DFT results

With r2SCAN meta-GGA, we obtain for a Zn atom (bonded to 3 O and 1 H; to 3 O without the defect; 1.69 Å from the defect) at an O vacancy holding two H (charge +2; as one H on metal and a hydroxyl; the missing O was bonded to 2 Ga and 1 Zn; nearest metals Zn at 1.7 Å, Ga at 1.8 Å, Ga at 3.0 Å, Ga at 3.1 Å and Ga at 3.6 Å) in amorphous GaZnO_x (Ga/Zn = 1/1) (remark: not checked against measurements; a learned potential made the glass; includes a lasting rearrangement of the glass; without the cell's charged background, about 0.2 eV higher per unit of positive charge; with the core hole its sign may differ) an initial-state Zn 1s core-level binding energy shift relative to the Zn average in the defect-free film of 1.45 eV and an initial-state contribution to the Zn 1s binding energy shift, referenced to the same atom with no defect present of 0.68 eV.
With r2SCAN meta-GGA, we obtain for a Zn atom (bonded to 4 O; 2.34 Å from the defect) at an O vacancy with one H 2.4 Å away (charge -1; as H on metal; the missing O was bonded to 2 In, 1 Ga and 1 Zn; the metals nearest to the vacant site are In at 1.7 Å, Ga at 1.9 Å, Zn at 2.3 Å, In at 2.6 Å and Zn at 3.4 Å) in a-In–Ga–Zn–O with cation ratio In:Ga:Zn = 1:3:6 (remark: not checked against measurements; a learned potential made the glass; it may ionize in a larger cell; metals trap two of the electrons, and in HSE06 such forms are almost never as stable as charge +1; without the cell's charged background, about 0.2 eV higher per unit of positive charge; with the core hole its sign may differ) an initial-state Zn 1s core-level binding energy shift relative to the Zn average in the defect-free film of 0.18 eV and an initial-state contribution to the Zn 1s binding energy shift, referenced to the same atom with no defect present of 0.49 eV.
Calculations on a Zn atom (bonded to 4 O; 3.76 Å from the defect) at an O vacancy (charge +2; the missing O was bonded to 4 Zn; nearest metals Zn at 2.0 Å, Zn at 2.1 Å, Zn at 2.3 Å, Zn at 2.5 Å and Zn at 3.3 Å) in amorphous In-Zn oxide (In:Zn = 1:5) with r2SCAN meta-GGA (remark: not checked against measurements; a learned potential made the glass; includes a lasting rearrangement of the glass; without the cell's charged background, about 0.2 eV higher per unit of positive charge; with the core hole its sign may differ) yield an initial-state Zn 1s core-level binding energy shift relative to the Zn average in the defect-free film of 0.14 eV and an initial-state contribution to the Zn 1s binding energy shift, referenced to the same atom with no defect present of 0.16 eV.
Calculations on a Zn atom (neighbours O at 1.98, 2.02, 2.05 and 2.36 Å; H at 1.72 Å; nearest metal Zn at 2.93 Å; 1.72 Å from the defect) at two interstitial H from a split H2 (charge 0; as one H on metal and a hydroxyl; the metals nearest to either H are Zn at 1.7 Å, Zn at 1.8 Å, Zn at 2.2 Å, In at 2.6 Å and In at 2.8 Å) in a-In–Ga–Zn–O with cation ratio In:Ga:Zn = 2:1:3 with r2SCAN meta-GGA (remark: not checked against measurements; a learned potential made the glass; with the core hole its sign may differ) yield an initial-state Zn 1s core-level binding energy shift relative to the Zn average in the defect-free film of 0.28 eV and an initial-state contribution to the Zn 1s binding energy shift, referenced to the same atom with no defect present of 0.03 eV.